Computed values

CuAu-I ordered In0.5Ga0.5As (space group P-4m2, No. 115), pair made of Si incorporated on the In sublattice and Zn incorporated on the Ga sublattice (Si_In–Zn_Ga), chemically ordered alloy, most stable configuration at every charge state by DFT-HSE06 (remark: not checked against measurements) → lowest principal value of the elastic dipole (positive if it expands the crystal) (charge 0) -7.4 eV, middle principal value of the elastic dipole (positive if it expands the crystal) (charge 0) -5.9 eV, highest principal value of the elastic dipole (positive if it expands the crystal) (charge 0) -5.5 eV
rhombohedral LaAlO3 (space group R-3c), Si on Al's site next to a vacancy of O, in its lowest form at each charge by DFT-r2SCAN (remark: rough, as the host's stress is far from linear; the pair may not be bound; not checked against measurements) → lowest principal value of the elastic dipole (positive if it expands the crystal) (charge +3, Fermi level at the valence band top) -3.3 eV, middle principal value of the elastic dipole (positive if it expands the crystal) (charge +3, Fermi level at the valence band top) -1.8 eV, highest principal value of the elastic dipole (positive if it expands the crystal) (charge +3, Fermi level at the valence band top) 1.3 eV
zinc-blende AlAs, pair made of Be incorporated on the Al sublattice and interstitial H (Be_Al–H_i), charge-state-specific ground-state geometry by DD-r2SCAN (remark: not checked against measurements) → lowest principal value of the elastic dipole (positive if it expands the crystal) (charge 0) -1.6 eV, middle principal value of the elastic dipole (positive if it expands the crystal) (charge 0) -1.6 eV, highest principal value of the elastic dipole (positive if it expands the crystal) (charge 0) 2.3 eV
alpha-Al2O3 (space group R-3c, No. 167), pair made of C incorporated on the O sublattice and Y incorporated on the Al sublattice (C_O–Y_Al), charge-state-specific ground-state geometry by DD-r2SCAN (remark: the supercell may bias an open shell's anisotropy; not checked against measurements) → lowest principal value of the elastic dipole (positive if it expands the crystal) (charge 0) 22.7 eV, middle principal value of the elastic dipole (positive if it expands the crystal) (charge 0) 30.8 eV, highest principal value of the elastic dipole (positive if it expands the crystal) (charge 0) 40.3 eV
monoclinic HfO2, pair made of Nb incorporated on the Hf sublattice and Sr incorporated on the Hf sublattice (Nb_Hf–Sr_Hf), charge-state-specific ground-state geometry by DD-r2SCAN (remark: not checked against measurements) → lowest principal value of the elastic dipole (positive if it expands the crystal) (charge -1, Fermi level at the valence band top) 7.7 eV, middle principal value of the elastic dipole (positive if it expands the crystal) (charge -1, Fermi level at the valence band top) 13.8 eV, highest principal value of the elastic dipole (positive if it expands the crystal) (charge -1, Fermi level at the valence band top) 19.4 eV
diamond-cubic Ge (space group Fd-3m), Bi on Ge's site next to S on Ge's site, in its lowest form at each charge by DD-r2SCAN → lowest principal value of the elastic dipole (positive if it expands the crystal) (charge +1, Fermi level at the valence band top) 3.7 eV, middle principal value of the elastic dipole (positive if it expands the crystal) (charge +1, Fermi level at the valence band top) 3.7 eV, highest principal value of the elastic dipole (positive if it expands the crystal) (charge +1, Fermi level at the valence band top) 14.5 eV
zircon-type ZrSiO4, pair made of Y incorporated on the Zr sublattice and an O vacancy (Y_Zr–V_O), charge-state-specific ground-state geometry by DD-r2SCAN (remark: not checked against measurements) → lowest principal value of the elastic dipole (positive if it expands the crystal) (charge +1, Fermi level at the valence band top) 5.4 eV, middle principal value of the elastic dipole (positive if it expands the crystal) (charge +1, Fermi level at the valence band top) 10.3 eV, highest principal value of the elastic dipole (positive if it expands the crystal) (charge +1, Fermi level at the valence band top) 19.8 eV
4H-SiC (space group P63mc, No. 186), pair made of Al incorporated on the Si sublattice and N incorporated on the C sublattice (Al_Si–N_C), charge-state-specific ground-state geometry by DFT-r2SCAN (remark: not checked against measurements) → lowest principal value of the elastic dipole (positive if it expands the crystal) (charge 0) -0.3 eV, middle principal value of the elastic dipole (positive if it expands the crystal) (charge 0) 0.8 eV, highest principal value of the elastic dipole (positive if it expands the crystal) (charge 0) 1.5 eV
wurtzite AlN (space group P63mc), Mg on Al's site next to Ti on Al's site, in its lowest form at each charge by DFT-r2SCAN (remark: not checked against measurements) → lowest principal value of the elastic dipole (positive if it expands the crystal) (charge -1, Fermi level at the valence band top) 1.6 eV, middle principal value of the elastic dipole (positive if it expands the crystal) (charge -1, Fermi level at the valence band top) 18.4 eV, highest principal value of the elastic dipole (positive if it expands the crystal) (charge -1, Fermi level at the valence band top) 19.3 eV
hexagonal GaN, pair made of Ca incorporated on the Ga sublattice and Cd incorporated on the Ga sublattice (Ca_Ga–Cd_Ga), charge-state-specific ground-state geometry by HSEsol (remark: the spin is unsure; not checked against measurements) → lowest principal value of the elastic dipole (positive if it expands the crystal) (charge +1, Fermi level at the valence band top) 20.1 eV, middle principal value of the elastic dipole (positive if it expands the crystal) (charge +1, Fermi level at the valence band top) 24.4 eV, highest principal value of the elastic dipole (positive if it expands the crystal) (charge +1, Fermi level at the valence band top) 30.7 eV
CaF2 (space group Fm-3m), Y on Ca's site next to a vacancy of F, in its lowest form at each charge by DD-r2SCAN (remark: the supercell may bias an open shell's anisotropy; not checked against measurements) → lowest principal value of the elastic dipole (positive if it expands the crystal) (charge +1, Fermi level at the valence band top) 0.2 eV, middle principal value of the elastic dipole (positive if it expands the crystal) (charge +1, Fermi level at the valence band top) 0.5 eV, highest principal value of the elastic dipole (positive if it expands the crystal) (charge +1, Fermi level at the valence band top) 0.5 eV
zinc-blende GaAs (space group F-43m), Si on Ga's site next to Zn on Ga's site, in its lowest form at each charge by DFT-HSE06 → lowest principal value of the elastic dipole (positive if it expands the crystal) (charge 0) -2.1 eV, middle principal value of the elastic dipole (positive if it expands the crystal) (charge 0) -1.9 eV, highest principal value of the elastic dipole (positive if it expands the crystal) (charge 0) -1.7 eV
rutile GeO2 (space group P42/mnm, No. 136), pair made of Si incorporated on the Ge sublattice and an O vacancy (Si_Ge–V_O), charge-state-specific ground-state geometry by DFT-r2SCAN (remark: not checked against measurements) → lowest principal value of the elastic dipole (positive if it expands the crystal) (charge 0) -15.5 eV, middle principal value of the elastic dipole (positive if it expands the crystal) (charge 0) -1.1 eV, highest principal value of the elastic dipole (positive if it expands the crystal) (charge 0) 4.5 eV
cubic Y2O3 (space group Ia-3, No. 206), Ti incorporated on the Y sublattice (Ti_Y), charge-state-specific ground-state geometry by DFT-HSE06 (remark: not checked against measurements) → lowest principal value of the elastic dipole (positive if it expands the crystal) (charge +1, Fermi level at the valence band top) -15.4 eV, middle principal value of the elastic dipole (positive if it expands the crystal) (charge +1, Fermi level at the valence band top) -15.4 eV, highest principal value of the elastic dipole (positive if it expands the crystal) (charge +1, Fermi level at the valence band top) -11.5 eV
zinc-blende InP (space group F-43m, No. 216), pair made of Sn incorporated on the In sublattice and interstitial H (Sn_In–H_i), charge-state-specific ground-state geometry by DD-r2SCAN → lowest principal value of the elastic dipole (positive if it expands the crystal) (charge 0) 2.0 eV, middle principal value of the elastic dipole (positive if it expands the crystal) (charge 0) 2.0 eV, highest principal value of the elastic dipole (positive if it expands the crystal) (charge 0) 8.3 eV
monoclinic ZrO2, pair made of Mg incorporated on the Zr sublattice and Y incorporated on the Zr sublattice (Mg_Zr–Y_Zr), charge-state-specific ground-state geometry by DD-r2SCAN (remark: not checked against measurements) → lowest principal value of the elastic dipole (positive if it expands the crystal) (charge -1, Fermi level at the valence band top) -0.6 eV, middle principal value of the elastic dipole (positive if it expands the crystal) (charge -1, Fermi level at the valence band top) 5.8 eV, highest principal value of the elastic dipole (positive if it expands the crystal) (charge -1, Fermi level at the valence band top) 17.0 eV
monoclinic Ga2O3, pair made of Mg incorporated on the Ga sublattice and S incorporated on the O sublattice (Mg_Ga–S_O), charge-state-specific ground-state geometry by DFT-HSE06 (remark: the pair may not be bound; not checked against measurements) → lowest principal value of the elastic dipole (positive if it expands the crystal) (charge -1, Fermi level at the valence band top) 12.3 eV, middle principal value of the elastic dipole (positive if it expands the crystal) (charge -1, Fermi level at the valence band top) 14.9 eV, highest principal value of the elastic dipole (positive if it expands the crystal) (charge -1, Fermi level at the valence band top) 21.4 eV
ordered Hf0.5Zr0.5O2 (space group Pc, No. 7), pair made of Ta incorporated on the Hf sublattice and a Hf vacancy (Ta_Hf–V_Hf), chemically ordered alloy, most stable configuration at every charge state by DFT-HSE06 (remark: not checked against measurements) → lowest principal value of the elastic dipole (positive if it expands the crystal) (charge -1, Fermi level at the valence band top) -7.1 eV, middle principal value of the elastic dipole (positive if it expands the crystal) (charge -1, Fermi level at the valence band top) 0.7 eV, highest principal value of the elastic dipole (positive if it expands the crystal) (charge -1, Fermi level at the valence band top) 7.2 eV
alpha-quartz SiO2 (space group P3221), As on Si's site next to Ga on Si's site, in its lowest form at each charge by DFT-HSE06 (remark: the pair may not be bound; not checked against measurements) → lowest principal value of the elastic dipole (positive if it expands the crystal) (charge -2, Fermi level at the valence band top) -2.0 eV, middle principal value of the elastic dipole (positive if it expands the crystal) (charge -2, Fermi level at the valence band top) 2.2 eV, highest principal value of the elastic dipole (positive if it expands the crystal) (charge -2, Fermi level at the valence band top) 14.4 eV
rock-salt ZrN (space group Fm-3m), Ni on Zr's site next to a vacancy of Zr, in the lowest form on its migration path by DFT-PBEsol (remark: a rival form or path lies close; not checked against measurements) → lowest principal value of the elastic dipole (positive if it expands the crystal) -10.6 eV, middle principal value of the elastic dipole (positive if it expands the crystal) -6.4 eV, highest principal value of the elastic dipole (positive if it expands the crystal) -2.5 eV
hexagonal La2O3, interstitial Br (Br_i), ground-state configuration along the migration path by DFT-HSE06 (remark: not checked against measurements) → lowest principal value of the elastic dipole (positive if it expands the crystal) (charge +1, Fermi level at the valence band top) 22.9 eV, middle principal value of the elastic dipole (positive if it expands the crystal) (charge +1, Fermi level at the valence band top) 25.9 eV, highest principal value of the elastic dipole (positive if it expands the crystal) (charge +1, Fermi level at the valence band top) 31.4 eV
B4 ZnO, pair made of In incorporated on the Zn sublattice and a Zn vacancy (In_Zn–V_Zn), charge-state-specific ground-state geometry by HSEsol (remark: not checked against measurements) → lowest principal value of the elastic dipole (positive if it expands the crystal) (charge -1, Fermi level at the valence band top) -1.0 eV, middle principal value of the elastic dipole (positive if it expands the crystal) (charge -1, Fermi level at the valence band top) 6.7 eV, highest principal value of the elastic dipole (positive if it expands the crystal) (charge -1, Fermi level at the valence band top) 6.8 eV
rutile SnO2 (space group P42/mnm), interstitial Pt, in the lowest form on its migration path by DFT-r2SCAN (remark: not checked against measurements) → lowest principal value of the elastic dipole (positive if it expands the crystal) (charge +2, Fermi level at the valence band top) 7.8 eV, middle principal value of the elastic dipole (positive if it expands the crystal) (charge +2, Fermi level at the valence band top) 19.1 eV, highest principal value of the elastic dipole (positive if it expands the crystal) (charge +2, Fermi level at the valence band top) 27.7 eV
sphalerite ZnSe, Au incorporated on the Zn sublattice (Au_Zn), charge-state-specific ground-state geometry by DFT-r2SCAN (remark: not checked against measurements) → lowest principal value of the elastic dipole (positive if it expands the crystal) (charge +1, Fermi level at the valence band top) 0.8 eV, middle principal value of the elastic dipole (positive if it expands the crystal) (charge +1, Fermi level at the valence band top) 1.6 eV, highest principal value of the elastic dipole (positive if it expands the crystal) (charge +1, Fermi level at the valence band top) 6.2 eV